First-principles data

| formula | space group | functional | calculated minimum direct energy gap [eV] |
|---|---|---|---|
| monoclinic CaHfNa2Te4 | P2/m | DFT-PBEsol | 0.154 |
| monoclinic BiCa2Mg2P2SbSr2 | Cm | optB88-vdW | 0.835 |